Simulation summary

Calculations on CCO* → CO* + C* on Mo(110) with optB88-vdW//rev-vdW-DF2 (remark: not checked against measurements) yield a reaction energy (each species adsorbed separately) of -0.30 eV.
With r2SCAN+rVV10, we obtain for the reaction CHO2* + H2O → HCOOH + OH* at a full inhibitor layer of HCOOH (bound by HCOOH → CHO2* + ½ H2; 7.6 per nm²) on bare Ru(0001) slab (lateral cell area: 1.57 nm²) (remark: this method missed its lab check on layers' densities and losses; other bonds change too) a reaction energy (from the separated reactants to the adsorbed products) of -0.41 eV, a reaction energy (from the separated reactants to the separated products) of 0.88 eV and a desorption energy of the gaseous product of 1.29 eV.